Computed values

Within ωB97M-V//r2SCAN+rVV10, the reaction Zr(OH)* + 3 F* → Zr vacancy + ZrF3(OH)(g) at a top Zr atom (originally bonded to 6 F; already out on the surface, 6.4 Å from its lattice site) on fluorinated (-111) facet of m-ZrO2 carrying 18.0 F per square nanometre (in a rebuilt form of the surface, 1.33 nm² cell) (remark: not checked against measurements; includes a rearrangement of the surface; the surface has many rebuilt forms, and lower ones may exist; the surface is metastable, as it has a lower form) is found to have a desorption energy of the volatile etch product of 2.80 eV.
The reaction Sc(en)* + 3 F* → Sc vacancy + ScF3(en)(g) (en = ethylenediamine) at a top Sc atom (originally bonded to 5 F) on ScF3(100) at its fivefold site (1.62 nm² cell) was studied in RPBE//r2SCAN+rVV10 (remark: not checked against measurements; includes a rearrangement of the surface; the vacancy's form may be peculiar to r2SCAN+rVV10), where its desorption energy of the volatile etch product equals 4.19 eV.
The reaction Cd(HCOO)* + F* → Cd vacancy + CdF(HCOO)(g) at a top Cd atom (originally bonded to 7 F) on (111)-oriented CdF2 surface (1.50 nm² cell) was studied in r2SCAN+rVV10 (remark: not checked against measurements; a state may be metastable), where its desorption energy of the volatile etch product equals 4.69 eV.
The reaction Pb(NH3)* + 2 F* → Pb vacancy + PbF2(NH3)(g) at a top Pb atom (originally bonded to 7 F) on β-PbF2(111) (1.35 nm² cell) was studied in ωB97M-V//r2SCAN+rVV10 (remark: not checked against measurements; the vacancy's form may be peculiar to r2SCAN+rVV10), where its desorption energy of the volatile etch product equals 2.50 eV.
Within ωB97M-V//r2SCAN+rVV10, the reaction Al(NH3)2* + 3 F* → Al vacancy + AlF3(NH3)2(g) at a top Al atom (originally bonded to 6 F) on α-AlF3(01-12) at its sixfold-coordinated site (1.92 nm² cell) (remark: not checked against measurements; a state may be metastable) is found to have a desorption energy of the volatile etch product of 4.60 eV.
Within HSE06-D3(BJ)//r2SCAN+rVV10, the reaction Ga(OCH3)3* → Ga vacancy + Ga(OCH3)3(g) at a top Ga atom (originally bonded to 6 F) on GaF3(01-12) at its sixfold site (2.01 nm² cell) (remark: not checked against measurements; a state may be metastable) is found to have a desorption energy of the volatile etch product of 4.74 eV.
The reaction Co(NMe2)2* → Co(NMe2)2(g) at the added Co atom (originally bonded to 4 Cl) on (10-14) CoCl2 with one additional CoCl2 unit (1.49 nm² cell) was studied in rev-vdW-DF2//r2SCAN+rVV10 (remark: not checked against measurements; its electronic state is in doubt), where its desorption energy of the volatile etch product equals 2.68 eV.
Within RPBE//r2SCAN+rVV10, the reaction Y(PMe3)* + 3 F* → Y vacancy + YF3(PMe3)(g) at a top Y atom (originally bonded to 3 O and 3 F) on F-terminated bixbyite Y2O3(111) (3.1 F nm⁻²) (1.94 nm² cell) (remark: not checked against measurements; a state may be metastable) is found to have a desorption energy of the volatile etch product of 5.07 eV.
Within HSE06-D3(BJ)//r2SCAN+rVV10, the reaction La(CF3COO)3* → La vacancy + La(CF3COO)3(g) at a top La atom (originally bonded to 9 F) on (0001)-oriented LaF3 surface (1.33 nm² cell) (remark: not checked against measurements) is found to have a desorption energy of the volatile etch product of 6.30 eV.
Within RPBE//r2SCAN+rVV10, the reaction Pd(en)* + 2 Cl* → Pd vacancy + PdCl2(en)(g) (en = ethylenediamine) at a top Pd atom (originally bonded to 4 Cl) on α-PdCl2 (110) (1.55 nm² cell) (remark: not checked against measurements) is found to have a desorption energy of the volatile etch product of 0.78 eV.
Within HSE06-D3(BJ)//r2SCAN+rVV10, the reaction Zr(CO)2* + 4 F* → ZrF4(CO)2(g) at the added Zr atom (originally bonded to 6 F) on β-ZrF4(100) carrying one extra ZrF4 formula unit (1.54 nm² cell) (remark: not checked against measurements) is found to have a desorption energy of the volatile etch product of 1.89 eV.
The reaction Al(NMe3)2* + 3 F* → Al vacancy + AlF3(NMe3)2(g) at a top Al atom (originally bonded to 3 F and 3 O) on α-Al2O3(0001) slab with a fluorinated surface holding 10.2 F per nm² (in a rebuilt form of the surface, 1.37 nm² cell) was studied in r2SCAN+rVV10 (remark: not checked against measurements; a state may be metastable; the surface has many rebuilt forms, and lower ones may exist), where its desorption energy of the volatile etch product equals 3.74 eV.